bare TiN(100), reaction Ru(EtCp)2 → C14H17Ru* + H* (by C-H scission, on the surface's metal atoms; Ru(EtCp)2 = bis(ethylcyclopentadienyl)ruthenium) at a full inhibitor layer of hexamethyldisilazane (bound by SiMe3(NHSiMe3) → Si2C6H18N* + ½ H2; 1.7 per nm²), less one molecule per cell,, 1.78 nm² cell, gas at 10 Pa
functional: transition-state theory on rev-vdW-DF2//r2SCAN+rVV10
remark: not checked against measurements; from a constrained structure, not a true saddle; its electronic state is in doubt; other bonds change too; with estimated vibrations
log10 of the backward rate constant (s⁻¹) at 250 °C: 13.0

bare W(110), reaction Ta(NMe2)5 → Ta(NMe2)4* + NMe2* (Ta(NMe2)5 = pentakis(dimethylamido)tantalum), 1.13 nm² cell, gas at 10 Pa
functional: transition-state theory on r2SCAN+rVV10
remark: this method missed its lab check on sticking probabilities
log10 of the backward rate constant (s⁻¹) at 250 °C: -5.0
log10 of the probability of reaction per gas-surface collision at 250 °C: 0.0

pristine Ru(0001), reaction Hf(NEtMe)4 → C12H31HfN4* + H* (by C-H scission; Hf(NEtMe)4 = tetrakis(ethylmethylamido)hafnium) at a full inhibitor layer of ethanol (bound by EtOH → C2H5O* + ½ H2; 5.7 per nm²), 1.57 nm² slab cell, gas phase at 10 Pa
functional: transition-state theory on r2SCAN+rVV10
remark: not checked against measurements; a product has no bond to the surface, and might desorb; an unconfirmed saddle; the inhibitors move aside, over an unknown barrier; with estimated vibrations
log10 of the backward rate constant (s⁻¹) at 250 °C: 9.2